Calculations on Mg2Hf3 (R-3m) with MACE-MPA-0 (machine-learned potential) yield a lowest zone-centre optic mode frequency (negative when imaginary) of 78.23 cm⁻¹. With CHGNet 0.3.0 (machine-learned potential), we obtain for fluorite-type In2Au a lowest zone-centre optic mode frequency (negative when imaginary) of 61.65 cm⁻¹. With DFT (PBEsol), we obtain for Cu2LiSr (R-3m) a lowest zone-centre optic mode frequency (negative when imaginary) of 76.30 cm⁻¹, a phonon-limited basal-plane resistivity at room temperature of 9.382 uOhm cm, a phonon-limited electrical resistivity ρc at room temperature of 14.77 uOhm cm, an electron-phonon coupling parameter of 0.191 and an electron mean free path at room temperature of 16.99 nm. With DFT (PBEsol), we obtain for CuAuIrTi (Pmmm) a lowest zone-centre optic mode frequency (negative when imaginary) of 89.49 cm⁻¹. With HSE12s, we obtain for Ga3Pd2 (P-3m1) (at the lattice parameters of Pd2Al3) a lowest zone-centre optic mode frequency (negative when imaginary) of 100.3 cm⁻¹. When unstrained BN (zinc blende, F-43m) is measured, the thermal conductivity is 7.4 W/(cm K), or 740 W/(m K) (300 K, highest experimentally achieved). Calculations on c-BN (+0.75% shear deformation between [110] and [001]) with r2SCAN meta-GGA yield a lowest zone-centre optic mode frequency (negative when imaginary) of 1030 cm⁻¹, an isotropic average of the lattice thermal conductivity tensor at room temperature of 815.2 W m⁻¹ K⁻¹ and a Tr(κL)/3 at room temperature with zero isotopic mass variance of 1822 W m⁻¹ K⁻¹. With r2SCAN+rVV10, we obtain for ZrTe2 (R-3m) a lowest zone-centre optic mode frequency (negative when imaginary) of 101.7 cm⁻¹. With rVV10, we obtain for AlInCl6 (C2) a lowest zone-centre optic mode frequency (negative when imaginary) of 76.20 cm⁻¹. With CAM-B3LYP, we obtain for IrVGe (F-43m) a lowest zone-centre optic mode frequency (negative when imaginary) of 235.3 cm⁻¹. With r2SCAN meta-GGA, we obtain for AlBN2 (R3m) (at 5 GPa) a lowest zone-centre optic mode frequency (negative when imaginary) of 164.7 cm⁻¹, an isotropic average of the lattice thermal conductivity tensor at room temperature of 48.81 W m⁻¹ K⁻¹, a κL (⊥ c, 300 K) of 53.67 W m⁻¹ K⁻¹ and a Tr(κL)/3 at room temperature with zero isotopic mass variance of 49.80 W m⁻¹ K⁻¹. With DFT (PBEsol), we obtain for kesterite-type ZnCu2GeTe4 a lowest zone-centre optic mode frequency (negative when imaginary) of 53.06 cm⁻¹. With PET-OMat-S (machine-learned potential), we obtain for Cu2ZrSi2 (I4/mmm) a lowest zone-centre optic mode frequency (negative when imaginary) of 146.2 cm⁻¹.